{"compound": "CdF2(111)", "system": "ligand transfer F* + BCl3 → Cl* + BFCl2, which hands Cl to a top Cd atom (originally bonded to 7 F), 1.50 nm² supercell", "method": "HSE06-D3(BJ)//r2SCAN+rVV10", "remark": "r2SCAN+rVV10 missed its lab check on barriers; a barrierless path may exist; the saddle may be that of another motion", "intrinsic barrier from the adsorbed state [eV]": 0.10, "E_TS relative to the separated reactants [eV]": -1.48, "reverse reaction barrier with the products still adsorbed [eV]": 0.25}
{"compound": "adsorbate-free Ta(110)", "system": "reaction OMe* → H2C=O* + H* (ligand's decomposition on a metal; following MeOH → OMe* + H), 1.23 nm² supercell", "method": "rev-vdW-DF2//r2SCAN+rVV10", "reaction barrier [eV]": 0.87, "reverse barrier [eV]": 1.09}
{"compound": "otherwise unpassivated Si(001)-(2×1) with Ge in the topmost layer", "system": "reaction PHC(CH3)3* → PH* + H* + CH2C(CH3)2(g) (β-hydride elimination; the group's β H atom goes to a surface Ge atom that is two bonds from its site) at the two atoms of one dimer (Ge-PHC(CH3)3 and Ge-H), 2.36 nm² supercell", "method": "HSE06-D3(BJ)//r2SCAN+rVV10", "remark": "not checked against measurements", "reaction barrier [eV]": 2.49, "E_a,rev (from an intermediate) [eV]": 1.50}
{"compound": "monolayer MoS2, with one top S in 16 missing", "system": "reaction ZnEt2 → ZnEt* + Et* (dissociative adsorption), 1.40 nm² supercell", "method": "r2SCAN+rVV10", "remark": "this method missed its lab check on barriers", "forward reaction barrier from the adsorbed state [eV]": 1.09, "TS energy vs. separated reactants [eV]": 0.49, "overall energy barrier (largest rise from any state to a later one) [eV]": 1.09}
{"compound": "bare WO3(001) slab of the monoclinic polymorph", "system": "reaction NH3 → NH2* + H* (dissociative adsorption), 1.08 nm² supercell", "method": "r2SCAN+rVV10", "remark": "this method missed its lab check on barriers; the saddle may be that of another motion", "forward reaction barrier from the adsorbed state [eV]": 1.97, "TS energy vs. separated reactants [eV]": 0.40, "reverse barrier [eV]": 0.04}
{"compound": "α-cristobalite SiO2(101) with 4.9 single silanols per nm²", "system": "reaction O-VCl3* + H2O → O-VCl2(OH)* + HCl (co-reactant's ligand exchange; following O-H* + VCl4 → O-VCl3* + HCl; the grafted V is bonded to one O and one OH of the surface), 1.63 nm² cell", "method": "RPBE//r2SCAN+rVV10", "remark": "r2SCAN+rVV10 missed its lab check on barriers", "forward reaction barrier from the adsorbed state [eV]": 0.64, "TS energy vs. separated reactants [eV]": -0.01, "reverse activation barrier measured from the adsorbed final state [eV]": 0.26, "overall activation energy, largest rise from any state to a later one, with desorption included [eV]": 0.64}
{"compound": "Ge(110), with one H on each top Ge atom", "system": "etch step (*Ge)(*GeH)2GeH + CF2(g) → (*Ge)(*GeH)GeH-CF2-*GeH (CF2 inserting into the Ge-Ge chain bond), 1.36 nm² cell", "method": "RPBE//r2SCAN+rVV10", "remark": "r2SCAN+rVV10 missed its lab check on barriers; a barrierless path may exist", "ΔE‡ relative to the adsorbed reactants [eV]": 0.78, "E_TS (relative to separated reactants) [eV]": 0.85, "reverse barrier [eV]": 1.36, "overall energy barrier (largest rise from any state to a later one) [eV]": 0.85}
{"compound": "amorphous HfO2 with 6.7 × 10¹⁴ OH groups/cm²", "system": "reaction O-H* + InMe3 → O-InMe2* + CH4 (first ligand exchange), cell area 1.19 nm²", "method": "r2SCAN+rVV10", "remark": "this method missed its lab check on barriers; one patch of a glass that a learned potential made", "barrier height ΔE‡ referenced to the adsorbed reactant state [eV]": 0.45, "energy of the transition state with respect to the infinitely separated reactants [eV]": -0.72, "E(TS) − E(adsorbed products) [eV]": 1.56}
{"compound": "clean InP(001)-(2×4) mixed-dimer reconstruction", "system": "reaction NH3(g) → NH2* + H* (dissociative adsorption; NH2 goes to the In atom and H to the P atom) at the two atoms of one dimer (bare In and bare P), cell area 2.77 nm²", "method": "rev-vdW-DF2//r2SCAN+rVV10", "remark": "r2SCAN+rVV10 missed its lab check on barriers", "barrier height ΔE‡ referenced to the adsorbed reactant state [eV]": 1.35, "energy of the transition state with respect to the infinitely separated reactants [eV]": 0.61, "reverse barrier [eV]": 0.62}
{"compound": "Si(100)-(2×1), with one H on each dimer atom", "system": "reaction Si-H* + AlMe3 → Si-Me* + AlHMe2 (ligand's swap with surface hydrogen), 1.18 nm² cell", "method": "rev-vdW-DF2//r2SCAN+rVV10", "remark": "not checked against measurements", "barrier height ΔE‡ referenced to the adsorbed reactant state [eV]": 0.88, "energy of the transition state with respect to the infinitely separated reactants [eV]": 0.38, "E(TS) − E(adsorbed products) [eV]": 0.89, "overall activation energy (maximum energy increase from any state to any later state, including desorption) [eV]": 0.88}
{"compound": "fluorinated w-ZnO(10-10) (11.9 F/nm²)", "system": "ligand transfer F* + SiBr(CH3)3 → Br* + SiF(CH3)3, which hands Br to a top Zn atom (originally bonded to 4 F and 1 O), 1.34 nm² supercell", "method": "HSE06-D3(BJ)//r2SCAN+rVV10", "remark": "r2SCAN+rVV10 missed its lab check on barriers; the barrier may be largely the molecule's release from another site; the surface is metastable, as it has a lower form", "intrinsic barrier from the adsorbed state [eV]": 0.69, "E_TS relative to the separated reactants [eV]": -0.11, "reverse reaction barrier with the products still adsorbed [eV]": 1.15}
{"compound": "clean GaN(10-10)", "system": "reaction N2H4(g) → NH2* + NH2* (dissociative adsorption; NH2 goes to the Ga atom and NH2 to the N atom) at two bonded surface atoms (bare Ga and bare N), 1.32 nm² cell", "method": "r2SCAN+rVV10", "remark": "this method missed its lab check on barriers; its electronic state is in doubt", "forward reaction barrier from the adsorbed state [eV]": 3.01, "TS energy vs. separated reactants [eV]": 0.83, "reverse barrier [eV]": 2.86}
{"compound": "α-AlF3(01-12) carrying one AlF3 adspecies", "system": "ligand transfer F* + Ga(NMe2)3 → NMe2* + GaF(NMe2)2, which hands NMe2 to the added Al atom (originally bonded to 5 F), 1.92 nm² supercell", "method": "RPBE//r2SCAN+rVV10", "remark": "r2SCAN+rVV10 missed its lab check on barriers; a higher saddle may lie on the way; the saddle may be that of another motion", "intrinsic barrier from the adsorbed state [eV]": 1.09, "E_TS relative to the separated reactants [eV]": 0.90, "reverse reaction barrier with the products still adsorbed [eV]": 1.53}
{"compound": "amorphous-phase HfF4", "system": "ligand transfer F* + SiBr4 → Br* + SiFBr3, which hands Br to a top Hf atom (originally bonded to 6 F), 1.39 nm² supercell", "method": "r2SCAN+rVV10", "remark": "this method missed its lab check on barriers; one site of one small amorphous model", "intrinsic barrier from the adsorbed state [eV]": 0.79, "E_TS relative to the separated reactants [eV]": 0.11, "reverse reaction barrier with the products still adsorbed [eV]": 0.95, "overall energy barrier, desorption included (largest energy rise from any state to any later state) [eV]": 0.79}
{"compound": "β-Si3N4(0001) slab with 6.0 NH2 and 6.0 NH surface sites per nm²", "system": "reaction N-AlEt2* + N2H4 → N-AlEt(NHNH2)* + C2H6 (co-reactant's ligand exchange; following N-H* + AlEt3 → N-AlEt2* + C2H6; the grafted Al is bonded to one N and two NH2 of the surface), cell area 1.50 nm²", "method": "RPBE//r2SCAN+rVV10", "remark": "r2SCAN+rVV10 missed its lab check on barriers; a higher saddle may lie on the way", "barrier height ΔE‡ referenced to the adsorbed reactant state [eV]": 1.45, "energy of the transition state with respect to the infinitely separated reactants [eV]": 1.40, "E(TS) − E(adsorbed products) [eV]": 2.23}
{"compound": "monoclinic ZrO2 (001) surface without adsorbates", "system": "etch step (*Cl)3(*O)(*OH)ZrCl → the surface without it + ZrCl4(g) (ZrCl4 leaving; once the site has reacted with 4 HCl), cell area 1.07 nm²", "method": "r2SCAN+rVV10", "remark": "not checked against measurements; the products lie above the transition state; the saddle covers only part of the step; the surface is metastable, as it has a lower form", "activation barrier [eV]": 1.97, "overall activation energy (maximum energy rise from any state to any later state, desorption included) [eV]": 2.65}
{"compound": "anatase TiO2(001) with a terminal hydroxyl coverage of 4.7 OH/nm²", "system": "reaction O-H* + TiBr4 → O-TiBr3* + HBr (first ligand exchange), 1.28 nm² supercell", "method": "HSE06-D3(BJ)//r2SCAN+rVV10", "remark": "r2SCAN+rVV10 missed its lab check on barriers; a lower path may exist; other bonds change too", "forward reaction barrier from the adsorbed state [eV]": 1.13, "overall activation energy, largest rise from any state to a later one, with desorption included [eV]": 1.13}
{"compound": "H-covered 3C-SiC(001)-2×1", "system": "reaction SiCl2(g) + H* → SiHCl2* (insertion in a surface bond) at a surface Si atom, 1.52 nm² cell", "method": "HSE06-D3(BJ)//r2SCAN+rVV10", "remark": "not checked against measurements", "forward reaction barrier from the adsorbed state [eV]": 0.60, "TS energy vs. separated reactants [eV]": -0.06, "reverse barrier [eV]": 1.85, "overall energy barrier (largest rise from any state to a later one) [eV]": 0.60}
{"compound": "adsorbate-free Co(0001)", "system": "reaction AlMe2(OiPr) → AlMe(OiPr)* + Me* (dissociative adsorption), 0.84 nm² supercell", "method": "RPBE//r2SCAN+rVV10", "remark": "r2SCAN+rVV10 missed its lab check on barriers; a higher saddle may lie on the way; the saddle covers only a later part of the step", "activation energy from the start of the reaction path [eV]": 0.00, "TS energy vs. separated reactants [eV]": -0.07}
{"compound": "amorphous HfAl2O5", "system": "reaction Al-O + H2 → Al-H + H-O of one molecule with one Al-O bond, at the bond with the lowest transition state found", "method": "PBE0-D3(BJ) on r2SCAN+rVV10 geometries", "remark": "barely checked against measurements; a learned potential made the glass; probably about 0.2 eV too low, to judge by coupled cluster on molecules; the search is unsure in glasses with a metal", "activation barrier ΔE‡ referenced to the molecule's most stable precursor state at the bond [eV]": 0.20}
{"compound": "bare β-Mo2N(001)", "system": "etch step *NH2 + *NH → *N + NH3(g) (NH3 forming from NH2 and a neighbouring NH; once the site has reacted with 3 HCl), 1.44 nm² cell", "method": "RPBE//r2SCAN+rVV10", "remark": "not checked against measurements; its electronic state is in doubt; r2SCAN+rVV10's magnetism here may be an artefact; the initial surface may have a lower form; the surface is metastable, as it has a lower form", "activation energy E_a [eV]": 1.62, "reverse reaction barrier with the products still adsorbed [eV]": 1.56}
{"compound": "clean InAs(110) surface", "system": "etch step (*As)2(*AsH)InF → the surface without it + InF(g) (InF leaving; once the site has reacted with 1 HF), 1.57 nm² supercell", "method": "r2SCAN+rVV10", "remark": "not checked against measurements; it's only for a move to another site; the saddle may be that of another motion", "activation energy E_a [eV]": 2.28, "reverse reaction barrier with the products still adsorbed [eV]": 0.80, "overall energy barrier, desorption included (largest energy rise from any state to any later state) [eV]": 2.54}
{"compound": "BaF2(111)", "system": "ligand transfer F* + BCl3 → Cl* + BFCl2, which hands Cl to a top Ba atom (originally bonded to 7 F), 1.48 nm² supercell", "method": "RPBE//r2SCAN+rVV10", "remark": "r2SCAN+rVV10 missed its lab check on barriers; a lower path may exist; the saddle may be that of another motion", "intrinsic barrier from the adsorbed state [eV]": -0.03, "E_TS relative to the separated reactants [eV]": -0.49, "reverse reaction barrier with the products still adsorbed [eV]": 0.08}
{"compound": "(0001) surface of α-Al2O3, hydroxylated with 15.3 bridging OH per nm²", "system": "reaction O-TiCl3* + H2O → O-TiCl2(OH)* + HCl (co-reactant's ligand exchange; following O-H* + TiCl4 → O-TiCl3* + HCl; the grafted Ti is bonded to one O and two OH of the surface), cell area 1.37 nm²", "method": "r2SCAN+rVV10", "remark": "this method missed its lab check on barriers", "barrier height ΔE‡ referenced to the adsorbed reactant state [eV]": 0.85, "energy of the transition state with respect to the infinitely separated reactants [eV]": 0.05, "E(TS) − E(adsorbed products) [eV]": 0.43, "overall activation energy (maximum energy increase from any state to any later state, including desorption) [eV]": 1.02}